Na1 Pd2 Te3 (R-3m) by DFT-r2SCAN => volume 28.0 Å³ per atom